Fe3 O24 P6 Sn2 Ti1 (R3, no. 146) by r2SCAN+U => formation energy per atom -2.28 eV atom⁻¹
V3Rh2Pt (Imma) by r²SCAN => formation energy per atom -0.49 eV atom⁻¹
rubidium copper scandium selenide (RbCuScSe₃) (P2₁/m, no. 11) by r2SCAN+rVV10 => formation energy per atom -1.30 eV atom⁻¹
neptunium iron carbide (NpFeC₂) (Amm2, no. 38) by r²SCAN => formation energy per atom -0.15 eV atom⁻¹